| crystal | space group | case | theory | remark | surface energy [J/m²] |
|---|---|---|---|---|---|
| Al2AsSb | Pmc21, No. 26 | (0 1 0) face, 7.2 Å slab | optB88-vdW | - | 0.7 |
| C5Ta3Zr2 | I4/mmm, No. 139 | (1 1 0) face, 9.1 Å slab | r²SCAN | - | 1.5 |
| LaNNi2Sb | Cmcm, No. 63 | (1 0 0) face, 7.5 Å slab | GGA-PBEsol | - | 1.3 |
| Ti2Nb3N5 | C2/m | (001) surface, 4.8 Å film | GGA-PBEsol | - | 2.2 |
| CaSr3Zn2 | P4mm, No. 99 | (1 1 0) face, 5.4 Å slab | HSE | doubtful: it includes the strain energy of another functional's geometry | 0.4 |
| BCr2Pt6 | Fm-3m, No. 225 | (1 1 1) face, 18.4 Å slab | r²SCAN | - | 1.8 |
| AlHf2N | R-3m, No. 166 | (11-20) face, 4.7 Å slab | SOGGA | doubtful: it includes the strain energy of another functional's geometry | 2.2 |
| C4MoTaZr2 | R3m, No. 160 | (11-20) face, 4.8 Å slab | r²SCAN | - | 3.2 |
| Cu3Pt | I4/mmm, No. 139 | (1 0 0) face, 9.3 Å slab | rev-vdW-DF2 | doubtful: it includes the strain energy of another functional's geometry | 2.0 |
| Fe3Sn | P63/mmc, No. 194 | (10-10) face, 13.9 Å slab | HSE | doubtful: it includes the strain energy of another functional's geometry | 1.1 |
| ScHfRhZn | P4mm | (110) surface, 9.1 Å film | GGA-PBEsol | - | 1.6 |
| MgRhY | Pnma, No. 62 | (0 1 0) face, 8.1 Å slab | r²SCAN | - | 1.3 |
| C3Ta2Y2 | C2/m, No. 12 | (0 0 1) face, 5.4 Å slab | GGA-PBEsol | - | 2.1 |
| LaOS | Cmce, No. 64 | (1 1 0) face, 10.7 Å slab | CHGNet 0.3.0 (machine-learned potential) | - | 0.5 |
| AlRhRuSi | F-43m, No. 216 | (1 1 0) face, 4.2 Å slab | HSE | doubtful: it includes the strain energy of another functional's geometry | 2.1 |
| GaLa4Zn3 | R-3m, No. 166 | (11-20) face, 10.4 Å slab | r²SCAN | - | 0.8 |